{"formula": "MoF6 adsorbed on Mo(321) precovered with 5.4 CH3 per nm²", "case": "1.11 nm² cell", "xc": "rev-vdW-DF2", "remark": "this method missed its lab check on clean surfaces; it may split as it lands", "adsorption energy (negative if bound) [eV]": -3.43}
{"formula": "bare rutile SnO2(110) after adsorption of 6.2 H per nm²", "case": "reaction 1/2 H2(g) → H(surface), 1.29 nm² cell", "xc": "HSE06//r2SCAN+rVV10", "remark": "not checked against measurements; a rebuilt layer, which a real surface needn't reach; electrons probably enter the slab's conduction band, so it's sensitive to the cell and method; sensitive to the slab's thickness", "mean reaction energy (from zero up to this coverage) [eV]": -0.71, "mean reaction energy (from 4.7 per nm² up to this coverage) [eV]": -0.34}
{"formula": "4H-SiC", "case": "N_i-C_i complex, in its lowest form at each charge", "xc": "DD-r2SCAN", "remark": "not checked against measurements", "relaxation volume (charge +1, Fermi level at the valence band top) [Å³]": 18.5, "relaxation volume (charge +1, Fermi level at the conduction band bottom) [Å³]": 19.0, "slope of the formation energy with tensile biaxial strain in the (001) plane (charge +1, Fermi level at the valence band top) [meV/%]": -753, "slope of the formation energy with tensile strain under uniaxial stress along [100] (charge +1, Fermi level at the valence band top, minimum over orientations) [meV/%]": -448, "slope of the formation energy with tensile strain under uniaxial stress along [100] (charge +1, Fermi level at the valence band top, maximum over orientations) [meV/%]": -5}
{"formula": "the gas-phase protolysis SiH3OCH3 + H2 → SiH4 + CH3OH", "xc": "r2SCAN-D4//ωB97X-D3(BJ)", "remark": "the same calculation in ωB97M-V missed its lab check on activation energies", "activation enthalpy at 298 K (from separated reactants, singlet path) [kJ/mol]": 200.6}
{"formula": "rock salt AlN with Mg on 8.33% of the cation sites and V on 4.17% of the cation sites", "case": "stress-free, one quasi-random Al42Mg4V2N48 cell", "xc": "r2SCAN meta-GGA", "remark": "not checked against measurements", "lattice constant a [Å]": 4.068}
{"formula": "Ru/o-Hf0.5Zr0.5O2/Ru stack in short circuit ((111)-oriented Pca2_1 film, (0001)-oriented metal)", "case": "6 cation planes thick, ordered alloy, hcp Ru strained to fit the film, abrupt single-domain model, polarization counted from cubic fluorite, with Hf in place of all the outermost cations at its top interface, polarized toward the top interface, planes counted from the interface that the polarization points away from", "xc": "r2SCAN+rVV10", "remark": "not checked against measurements", "out-of-plane polar cation-anion offset in cation plane 1 [Å]": 0.16, "out-of-plane polar cation-anion offset in cation plane 2 [Å]": 0.18, "out-of-plane polar cation-anion offset in cation plane 3 [Å]": 0.18, "out-of-plane polar cation-anion offset in cation plane 4 [Å]": 0.18, "out-of-plane polar cation-anion offset in cation plane 5 [Å]": 0.17, "out-of-plane polar cation-anion offset in cation plane 6 [Å]": 0.22}
{"formula": "NbN", "sg": "Fm-3m", "case": "under a constant hydrostatic pressure of 4 GPa, in shear on (110) along [1-10], other stresses relaxed, stress and strain counted from the hydrostatic state", "xc": "RPBE", "remark": "in r2SCAN the structure is unstable, or nearly so, even before it's strained", "true shear stress (at 1.4% shear strain) [GPa]": 3.69, "true shear stress (at 3.5% shear strain) [GPa]": 8.61, "true shear stress (at 7% shear strain) [GPa]": 15.8, "true shear stress (at 10.5% shear strain) [GPa]": 20.9, "true shear stress (at 14% shear strain) [GPa]": 23.4, "true shear stress (at 17.5% shear strain) [GPa]": 24.2}
{"formula": "sphalerite-structure GaN:(Ca,Sn) with 25 at.% Ca and 25 at.% Sn relative to all cations", "case": "stress-free, one quasi-random Ga24Ca12Sn12N48 cell", "xc": "r2SCAN+rVV10", "remark": "not checked against measurements", "lattice constant a [Å]": 4.786}
{"formula": "amorphous indium-zinc oxide (1:3 In:Zn)", "case": "O atom (neighbours Zn at 1.95 Å (which has 4 O), Zn at 2.14 Å (5 O), In at 2.24 Å (5 O), In at 2.27 Å (6 O)), defect-free, quenched sample 6", "xc": "HSE06 ΔSCF on r2SCAN geometries", "remark": "not checked against measurements; a learned potential made the glass", "core-level O 1s binding-energy shift (relative to its element's mean in the defect-free film) [eV]": -0.01}
{"formula": "monoclinic HfO2", "sg": "P21/c", "case": "Pb on Hf's site, charge -1, spin 1/2, about C1 symmetry", "xc": "HSE06 hybrid DFT", "remark": "this charge is never the stable one", "net spin on all the Hf atoms [electrons]": 0.04, "net spin on all the O atoms [electrons]": 0.62, "net spin on all the Pb atoms [electrons]": 0.35}
{"formula": "amorphous indium-zinc oxide (1:5 In:Zn)", "case": "O atom (bonded to 4 Zn at 1.94 to 2.00 Å) (the 3rd highest in coupling of 3 such), defect-free, quenched sample 3", "xc": "HSE06 on r2SCAN geometries", "remark": "such values missed their lab check; a learned potential made the glass", "quadrupole coupling C_Q of ¹⁷O [MHz]": 1.52}
{"formula": "gaseous WF4Cl2", "case": "name: dichlorotetrafluorotungsten", "xc": "binary-encounter-Bethe (BEB) theory on G0W0 levels//ωB97X-D3(BJ)", "remark": "not checked against measurements", "electron-impact ionization rate coefficient (Maxwellian electrons, kT = 2 eV) [m³/s]": 1.1e-16, "electron-impact ionization rate coefficient (Maxwellian electrons, kT = 3 eV) [m³/s]": 1.3e-15, "electron-impact ionization rate coefficient (Maxwellian electrons, kT = 5 eV) [m³/s]": 1.2e-14, "electron-impact ionization rate coefficient (Maxwellian electrons, kT = 10 eV) [m³/s]": 7.9e-14}